Calculated properties

Calculations on Y$_3$Zr$_3$Sb$_2$As$_4$ in P$\bar{1}$ with BLYP yield a density of states within about 0.4 eV of the Fermi level of 0.459 states/eV per atom.
With r²SCAN, we obtain for Ta$_3$TiV$_2$C$_6$ in P4mm a density of states within about 0.4 eV of the Fermi level of 0.434 states/eV per atom.
Calculations on In$_4$Sb$_3$Se in I$\bar{4}$2m with r2SCAN+SOC yield a density of states within about 0.4 eV of the Fermi level of 0.291 states/eV per atom.
With GGA-PBEsol, we obtain for TiNb$_5$W$_2$Al$_4$ in I4mm a density of states within about 0.4 eV of the Fermi level of 0.753 states/eV per atom.
Calculations on ZrVGe in P4/nmm with optPBE-vdW yield a density of states within about 0.4 eV of the Fermi level of 0.547 states/eV per atom.
With GGA-PBEsol, we obtain for BaAuAgSnGe in C2 a density of states within about 0.4 eV of the Fermi level of 0.394 states/eV per atom and a highest zone-centre vibration of the computed cell of 176.7 cm⁻¹.
With r²SCAN, we obtain for Ca$_7$Be in P$\bar{6}$m2 a density of states within about 0.4 eV of the Fermi level of 1.119 states/eV per atom.
Calculations on TiSSe in Pnma with GGA-PBEsol yield a density of states within about 0.4 eV of the Fermi level of 0.269 states/eV per atom, a shear modulus (Hill average) of 16.06 GPa, a Young's modulus (Hill average) of 41.31 GPa, a Poisson's ratio (Hill average) of 0.286, a longitudinal speed of sound in a polycrystal of 3.488 km/s and a transverse speed of sound in a polycrystal of 1.909 km/s.
With LDA, we obtain for Pt a density of states within about 0.4 eV of the Fermi level of 1.473 states/eV per atom.
With vdW-DF-C09, we obtain for Sc$_3$Ti$_2$GaCo$_6$ in Immm a density of states within about 0.4 eV of the Fermi level of 0.713 states/eV per atom, a spin polarisation near the Fermi level of 10.77 % and a largest spin moment on one atom of 0.308 μB.
Calculations on Zn$_3$LaAl$_8$ in P3m1 with HISS yield a density of states within about 0.4 eV of the Fermi level of 0.371 states/eV per atom.
With r²SCAN, we obtain for GeSi$_{11}$C$_2$ in R3m ([0001] axis strained by -2.4%, remaining dimensions unchanged) a density of states within about 0.4 eV of the Fermi level of 0.073 states/eV per atom, an energy relative to the unstrained cell of 8.542 meV/atom and a uniaxial stress, positive in tension of -6.636 GPa.
With r2SCAN-L, we obtain for Nb$_2$MoRu$_9$ in P$\bar{3}$m1 a density of states within about 0.4 eV of the Fermi level of 1.094 states/eV per atom and an energy of mixing from NbRu3 and MoRu3 in the Pm-3m structure of -1.004 meV/atom.
With BLYP, we obtain for ScCo$_2$CSi in Fmm2 a density of states within about 0.4 eV of the Fermi level of 0.615 states/eV per atom.
Calculations on W$_3$VSe$_4$Te$_4$ in Pmm2 with r2SCAN+rVV10 yield a density of states within about 0.4 eV of the Fermi level of 0.271 states/eV per atom.
With GGA-PBEsol, we obtain for Pt$_6$Si$_3$Ge in C2/m a density of states within about 0.4 eV of the Fermi level of 0.348 states/eV per atom, a shear modulus (Hill average) of 63.09 GPa, a Young's modulus (Hill average) of 172.3 GPa, a highest zone-centre vibration of the computed cell of 372.2 cm⁻¹, an energy of mixing from Pt3Ge2 and Pt3Si2 in the Cmcm structure of -4.172 meV/atom and a Poisson's ratio (Hill average) of 0.366.
With LDA, we obtain for BaYAg$_4$ in C2/m a density of states within about 0.4 eV of the Fermi level of 0.603 states/eV per atom.
With GGA-PBEsol, we obtain for CsRb$_3$H$_4$Po$_4$ in Imm2 a density of states within about 0.4 eV of the Fermi level of 0.431 states/eV per atom.
With LDA, we obtain for V$_3$Cr$_2$W$_7$ in Immm (biaxial ε$_∥$ = +3.6%, (100) plane) a density of states within about 0.4 eV of the Fermi level of 0.576 states/eV per atom.
Calculations on Ti$_3$RhCo$_2$ in P4/mmm with HSE06 yield a density of states within about 0.4 eV of the Fermi level of 0.490 states/eV per atom and a spin polarisation near the Fermi level of 45.44 %.
With HSE06, we obtain for MgYZn$_2$In in F222 a density of states within about 0.4 eV of the Fermi level of 0.395 states/eV per atom and a highest zone-centre vibration of the computed cell of 275.8 cm⁻¹.
With r²SCAN, we obtain for LaLuAg$_2$Cu$_2$Zn$_6$ in Imm2 (biaxial ε$_∥$ = -1.6%, (010) plane) a density of states within about 0.4 eV of the Fermi level of 0.423 states/eV per atom, an energy relative to the unstrained cell of 4.872 meV/atom and a mean in-plane stress, positive in tension of -2.930 GPa.
Calculations on CrHfAs$_2$ in P$\bar{3}$m1 (biaxial ε$_∥$ = -1%, (0001) plane) with GGA-PBEsol yield a density of states within about 0.4 eV of the Fermi level of 0.476 states/eV per atom, a highest zone-centre vibration of the computed cell of 267.9 cm⁻¹, a largest spin moment on one atom of 2.565 μB, an energy relative to the unstrained cell of 1.704 meV/atom and a mean in-plane stress, positive in tension of -1.631 GPa.
With LDA, we obtain for AgCuAl$_4$ in P4/mcc (keeping the IrCuAl$_4$ lattice) a density of states within about 0.4 eV of the Fermi level of 0.352 states/eV per atom.
With r2SCAN+SOC, we obtain for Ni$_3$AgAu$_2$In$_6$ in R$\bar{3}$ (biaxial ε$_∥$ = +1.5%, (0001) plane) a density of states within about 0.4 eV of the Fermi level of 0.447 states/eV per atom, an energy relative to the unstrained cell of 4.183 meV/atom and a mean in-plane stress, positive in tension of 2.220 GPa.
With HSE06, we obtain for beta-Sn in I41/amd a density of states within about 0.4 eV of the Fermi level of 0.416 states/eV per atom.
Calculations on FeIr3 in P4/mmm with HSE06 yield a density of states within about 0.4 eV of the Fermi level of 0.703 states/eV per atom and a largest spin moment on one atom of 3.644 μB.
With LAK, we obtain for BaRhGe$_3$ in Fmm2 a density of states within about 0.4 eV of the Fermi level of 0.414 states/eV per atom.
Calculations on Sc$_2$NbVSi$_2$ in P$\bar{4}$m2 with r²SCAN yield a density of states within about 0.4 eV of the Fermi level of 0.600 states/eV per atom, a spin polarisation near the Fermi level of 9.61 %, a highest zone-centre vibration of the computed cell of 364.8 cm⁻¹ and an energy of mixing from ScNbSi and ScVSi in the P4/nmm structure of -3.667 meV/atom.
Calculations on Ti$_2$Rh$_3$Au in P2/m with GGA-PBEsol yield a density of states within about 0.4 eV of the Fermi level of 0.662 states/eV per atom and a highest zone-centre vibration of the computed cell of 290.9 cm⁻¹.
With LDA, we obtain for Pd$_3$Si in C2/m a density of states within about 0.4 eV of the Fermi level of 0.280 states/eV per atom.
Calculations on Y$_3$LuGa$_3$B in Cm with SG4 yield a density of states within about 0.4 eV of the Fermi level of 0.769 states/eV per atom.